Calculated properties

We ran optB88-vdW on Ta2SiC [P4/mmm] (remark: doubtful: it includes the strain energy of another functional's geometry) and found that its energy relative to the composition-weighted average of TaC and TaSi in their Fm-3m forms is 460.5 meV/atom.